[r²SCAN] monoclinic potassium carbodiimide in No. 12: static permittivity = 6.4
[PBEsol] orthorhombic GeSi5 in No. 44, -0.75% uniaxial strain along [010] (remark: doubtful): static permittivity = 13.9
[PBEsol] orthorhombic Al2ZrO5 in No. 63 (remark: doubtful: two programs disagree under PBEsol): static permittivity = 35.7
[PBEsol] ScZn2SbS3O3 in P1 (remark: doubtful): static permittivity = 20.1
[PBEsol] trigonal RbLiTeBr6 in No. 149, on the lattice of RbLiTeCl6: static permittivity = 8.7
[r²SCAN] orthorhombic Mg2SnGeN4 in No. 31, -1% uniaxial strain along [100]: static permittivity = 9.1
[PBEsol] rhombohedral K3AuC4N4 in No. 161: static permittivity = 6.2
[r²SCAN] CaGaTaO5 in C2/c: static permittivity = 30.4
[PBEsol] orthorhombic arsenic(V) sulfide in No. 43: static permittivity = 9.9
[r²SCAN] monoclinic Ba2Sr4Se3Te3 in No. 12: static permittivity = 11.5
[r²SCAN+D3(BJ)-ATM] trigonal Th2NAsO in No. 156, +1% biaxial strain in the (0001) plane: static permittivity = 25.2
[r²SCAN] SrAg6F8 in R-3, +3% uniaxial strain along [1-100], other dimensions held (remark: doubtful): static permittivity = 10.6